First-principles data

r2SCAN+SOC run on cubic Laves phase TaCr2, magnesium substituting for tantalum (Mg_Ta), 1-in-8 replacement finished: density of states within about 0.4 eV of the Fermi level = 0.714 states/eV per atom